Simulation summary

According to r2SCAN, Ir and Si on each other's sites in YIr2Si2 in P4/nmm (charge: 0) has an energy to exchange two nearby atoms of 1.97 eV.
At the r²SCAN with HSE06 band edges level, Se vacancy in Mg2OSe in Pmmn shows a zero phonon line (electron capture at charge +2) of 1.85 eV, a relaxation energy (electron capture at charge +2) of 0.68 eV, a mean phonon energy (electron capture at charge +2) of 40 meV, a lower bound on the Huang Rhys factor (electron capture at charge +2) of 16.9, a classical barrier to nonradiative capture (electron capture at charge +2) of 0.50 eV and an emission peak if radiative (electron capture at charge +2) of 1.17 eV.
At the r2SCAN level, a (111)-oriented inverse perovskite Sc3AlC surface (terminated by a half layer of C over Sc3Al) shows a surface energy of 2.20 J/m2.
According to HSE06, an Y dopant on a Hf site in ordered Hf0.5Zr0.5O2 in Pc, no. 7 (ordered alloy) (remark: shallow levels aren't counted) has a lowest stable charge of -1 e.